{"formula": "CdMgZnS3", "sg": "Cc", "xc": "r2SCAN+D3(BJ)-ATM", "average electron effective mass [m_0]": 0.22}
{"formula": "BaZnBiH", "sg": "P3m1", "xc": "DD-RSH-CAM", "calculated band gap E_g [eV]": 1.0}
{"formula": "BeInAlS4", "sg": "I-4", "xc": "DFT (r2SCAN)", "average electron effective mass [m_0]": 0.29}
{"formula": "CsRb2ReO4", "sg": "I-4", "case": "under biaxial strain of +2.4% in the (001) plane", "xc": "DFT (r2SCAN)", "remark": "without LO-TO splitting", "highest-frequency Γ mode without LO–TO splitting [cm^-1]": 847}
{"formula": "Al4NAsSb2", "sg": "R3m", "xc": "PET-OMAD-S (machine-learned potential)", "formation enthalpy [eV per atom]": -0.1}
{"formula": "ZrTiMoLi", "sg": "F-43m", "xc": "DFT (r2SCAN)", "mass density [g/cm^3]": 5.922, "avg. NN distance r_NN [angstrom]": 2.804, "lattice parameter along the a axis [angstrom]": 6.475, "mean bond length between the Li site and its 8 nearest neighbours [angstrom]": 2.804}
{"formula": "NbVAu2", "sg": "P4/mmm", "case": "under biaxial strain of +0.75% in the (110) plane", "xc": "DFT (LDA)", "average DOS within approximately ±0.2 eV of the Fermi level [states/eV per atom]": 1.153, "Fermi-surface average of v_F [10⁵ m/s]": 3.389}
{"formula": "PdPbF6", "sg": "R-3", "case": "-2% biaxial strain in the (0001) plane", "xc": "SG4", "one-third of the trace of the high-frequency dielectric tensor": 3.852, "long-wavelength refractive index n_∞ averaged over polarisation directions": 1.963}
{"formula": "HfVF6", "sg": "Fm-3m", "xc": "PBEsol+DMFT", "largest lasting magnetic moment of any d shell in the paramagnetic regime [μ_B]": 2.956, "max. instantaneous d moment [μ_B]": 2.983}
{"formula": "SrCdCu4O6", "sg": "Pmm2", "xc": "DFT (r2SCAN)", "speed of sound (shear waves, polycrystal) [km/s]": 2.380, "Debye temperature Θ_D from the average sound velocity [K]": 341.8}
{"formula": "Ca3S2Te", "sg": "P-3m1", "case": "under biaxial strain of -2.25% in the (0001) plane", "xc": "DFT (r2SCAN)", "lattice parameter along the a axis [angstrom]": 4.090, "c-axis length [angstrom]": 10.49, "mass density [g/cm^3]": 3.408, "avg. NN distance r_NN [angstrom]": 2.904, "minimum distance from Te to its nearest neighbors [angstrom]": 3.088, "maximum distance from Te to its first-shell neighbors [angstrom]": 3.088}
{"formula": "RaHfO3", "sg": "Pm-3m", "xc": "DFT (r2SCAN)", "remark": "doubtful: two programs disagree under PBEsol", "static ε_r": 35}
{"formula": "BaGaSi", "sg": "P-6m2", "xc": "r2SCAN+D3(BJ)", "basal-plane ρλ [10⁻¹⁶ Ω m²]": 17.76, "(ρλ)_c [10⁻¹⁶ Ω m²]": 51.64}
{"formula": "TaMnRh2", "sg": "P4/mmm", "xc": "DFT (r2SCAN)", "remark": "doubtful: it relaxed to a cell whose proportions differ from the given one's by over 8%", "cell volume per atom [Å³/atom]": 15}
{"formula": "VWIrPt", "sg": "Pmmm", "xc": "HSE12", "remark": "without LO-TO splitting", "highest-frequency Γ mode without LO–TO splitting [cm^-1]": 244}
{"formula": "Ta2MoWS8", "sg": "P1", "xc": "rVV10", "bulk elastic modulus [GPa]": 57}